According to DFT (r2SCAN), interstitial H near the interface of amorphous Hf0.5Zr0.5O2 on amorphous SiO2 (1.3 Å into the amorphous SiO2 from interface 1, bonded to 1 O at charge +1, bonded to 1 Si at charge -1, Fermi level at the VBM of amorphous Hf0.5Zr0.5O2, against H2 molecules) (remark: one site in one model; the H stays a proton, with its electrons on the stack's own atoms; not checked against measurements) has a defect formation energy in charge state 0 of 1.91 eV.
According to HISS, interstitial Cl in amorphous In-Ga-Zn oxide (In:Ga:Zn = 1:3:6) (at a site where it rests at charge -1 as a chloride ion, with Cl bonded to Zn at 2.41 Å, Zn at 2.41 Å, Zn at 2.48 Å, Fermi level at the conduction band minimum, against ½Cl2) (remark: a learned potential made the glass; not checked against measurements; one site in one model; includes a lasting rearrangement of the glass) has a formation energy in charge state -1 of -1.84 eV.
At the DD-PBE0 level, Cl_i in amorphous InGaZnO4 (mean over sites, EF = E_CBM, vs. ½Cl2) (remark: a learned potential made the glass; not checked against measurements) shows a formation energy in charge state -1 of -1.13 eV.
At the DD-PBE0 level, interstitial O in amorphous Ga-Zn oxide (Ga:Zn = 1:1) (at a site where it rests at charge 0 as a peroxide ion, with O bonded to Zn at 2.02 Å, Ga at 2.04 Å, Zn at 2.25 Å, and O bonded to Zn at 1.99 Å, Zn at 2.02 Å, Fermi level at the conduction band minimum, against ½O2) (remark: a learned potential made the glass; not checked against measurements, and a related check on crystals missed; a single hole may be bound too weakly; one site in one model) shows a formation energy in charge state -1 of -0.60 eV.